First-principles data

When the reaction CCHCHCC* → CHCC* + CHC* on Si-terminated Mo5Si3(110) is calculated with r2SCAN+rVV10//rev-vdW-DF2 (remark: not checked against measurements), the ΔE_rxn (species adsorbed separately) is 0.67 eV.

We ran RPBE//r2SCAN+rVV10 on the reaction O-H* + O-SnCl3* → (O)2SnCl2* + HCl (later ligand exchange; following O-H* + SnCl4 → O-SnCl3* + HCl; the grafted Sn is bonded to one O and one OH of the surface) on amorphous SiO2 with 4.1×10¹⁴ OH/cm² (1.45 nm² slab cell) (remark: not checked against measurements; one patch of a glass that a learned potential made) and found that its energy change of reaction, final state = separated products is 0.55 eV, its ΔE(ads. products), pre-desorption reaction energy is 0.53 eV and its ΔE_des of the gaseous product is 0.02 eV.

When the ligand transfer Cl* + Hhfac → hfac* + HCl, which hands hfac to a top Hf atom (originally bonded to 4 O and 3 Cl) on chlorine-terminated m-HfO2(-111) with a Cl surface density of 9.2 nm⁻² (lateral cell area of 1.31 nm²) is calculated with ωB97M-V//r2SCAN+rVV10 (remark: not checked against measurements; a far lower form of the product probably exists; includes the strain of a crowded layer), the net reaction energy including product desorption, relative to the separated reactants is 0.31 eV, the reaction energy from the separated reactants to the adsorbed products, before desorption is 0.09 eV and the energy change on desorption of the gaseous product is 0.22 eV.

When the splitting of adsorbed SiH3Br into adsorbed SiH3 and one bromine adatom on the silicon-terminated (210) face of HfSi (axis lengths b < c < a) is calculated with RPBE//rev-vdW-DF2 (remark: not checked against measurements), the ΔE_rxn (species adsorbed separately) is -0.43 eV.

When SiH4* → SiH3* + H* on Mo(110) precovered with 6.2 I/nm² (simulation cell of 1.12 nm² in the surface plane) is calculated with r2SCAN+rVV10//rev-vdW-DF2 (remark: not checked against measurements; the layer rearranges into a higher form than its reference, and a lower one may exist; it may split as it lands; an adsorbed state may be short-lived), the ΔE_rxn (species adsorbed separately) is -1.08 eV.

We ran rev-vdW-DF2 on r2SCAN+rVV10 geometries on the reaction Si-O + CH3OH → Si-OCH3 + H-O of one molecule with one Si-O bond in organosilicate glass (SiCOH) with CH3/Si = 1/3 (Si30C10O55H30 model) (one site selected for low final-state energy, d(Si–O) = 1.63 Å, ∠Si–O–Si = 151°, attacked Si with 3 O and 1 C neighbors, leaving O with 2 Si) (remark: the same calculation in r2SCAN+rVV10 missed its lab check on reaction energies; the glass is a bond-switching model) and found that its energy change on reaction, starting from the free gas and the gas-free glass (negative when favoured) is -0.77 eV.

We ran RPBE//rev-vdW-DF2 on the decomposition of SiH3I* to SiH2I* and H* on the Sc/Si-terminated (010) surface of ScSi indexed with c < a < b (remark: not checked against measurements; a pose with a barely broken bond is lower; a bond is so stretched that an adsorbate may be little more than its pieces) and found that its ΔE_rxn (species adsorbed separately) is -0.60 eV.

We ran RPBE//rev-vdW-DF2 on the reaction Cu(Cp)* → Cu(cyclo[CCHCHCHCH])* + H* on Cu(111) (remark: this method puts whole depositions too far uphill; an adsorbate's ring lies on the surface, and has nearly left its metal) and found that its ΔE_rxn (species adsorbed separately) is 1.43 eV.

When the etch step (*Ge)2GeBr2 + Br(g) → (*Ge)GeBr3 + *Ge• (Br• breaking the Ge-Ge back bond; once the site has reacted with 1 HBr) on Ge(100)-(2×1), with one H on each dimer atom (1.28 nm² cell) is calculated with HSE06-D3(BJ)//r2SCAN+rVV10 (remark: not checked against measurements; the path was followed in a higher electronic state; without the halogen atom's spin-orbit coupling), the energy change from the separated reactants to the product is -1.26 eV.

We ran rev-vdW-DF2 on NiCl_ads → Ni_ads + Cl_ads on Ni2Al3(10-11), Al-terminated (remark: this method puts whole depositions too far uphill) and found that its ΔE_rxn (species adsorbed separately) is 0.13 eV.

We ran optB88-vdW//rev-vdW-DF2 on the decomposition of chemisorbed or physisorbed AlH(CH3)2Cl to surface-bound AlH(CH3)2 and Cl on Al/Ru-terminated RuAl(110) (remark: this method puts whole depositions too far uphill) and found that its ΔE_rxn (species adsorbed separately) is -0.49 eV.

We ran rev-vdW-DF2 on the elementary step CC(O)CCO* + * → CC(C)O* + CO* on Ir(100) (remark: not checked against measurements) and found that its ΔE_rxn (species adsorbed separately) is -0.70 eV.

We ran r2SCAN+rVV10//rev-vdW-DF2 on ZrF4* → ZrF3* + F* on the Al-terminated D0₂₃ ZrAl3(110) surface (remark: this method puts whole depositions too far uphill) and found that its ΔE_rxn (species adsorbed separately) is 0.76 eV.

We ran r2SCAN+rVV10//rev-vdW-DF2 on the loss of one H atom from adsorbed CH3C(CH3)OH to the W(110) surface, leaving CH3C(CH2)OH* and H* (remark: not checked against measurements) and found that its ΔE_rxn (species adsorbed separately) is -1.15 eV.

We ran RPBE//r2SCAN+rVV10 on the etch step (*Si)2(*SiH)SiH + H(g) → (*Si)(*SiH)SiH2 + *Si• (H• breaking the Si-Si back bond; biaxially strained by -2%) on Si(100)-(2×1), with one H on each dimer atom (1.14 nm² cell) (remark: not checked against measurements) and found that its E_rxn (product minus isolated reactants) is -0.86 eV.

We ran r2SCAN+rVV10//rev-vdW-DF2 on the dissociation of adsorbed CH3CH2I into adsorbed CH2CH2I and H on CO-precovered Rh(111) (9.9 CO per nm²) (simulation cell of 1.01 nm² in the surface plane) (remark: not checked against measurements; the slab's lower magnetic state isn't used) and found that its ΔE_rxn (species adsorbed separately) is 0.73 eV.